r²SCAN predicts that an O atom (neighbours Ga at 1.83 Å (which has 4 O), Zn at 1.93 Å (3 O), In at 2.07 Å (5 O); 3.49 Å from the defect) at an O vacancy holding one H (charge 0; as H on metal; the missing O was bonded to 1 In, 1 Ga and 2 Zn; nearest metals Zn at 1.7 Å, Zn at 1.9 Å, Ga at 2.2 Å, In at 2.3 Å and Zn at 2.8 Å) in In-Ga-Zn oxide (amorphous, 1:3:6 metal atomic ratio) (remark: a learned potential made the glass; it may ionize in a larger cell; this form is never the stable one in HSE06) has a s-orbital spin population in the atom's PAW sphere of 0.003 electrons and an atomic p spin population (PAW sphere) of 0.030 electrons.
rev-vdW-DF2 gives the B-transfer step from adsorbed BNB to the Ir(111) surface, BNB* → BN* + B* (remark: not checked against measurements) a ΔE of reaction with adsorbates at infinite separation of 0.93 eV.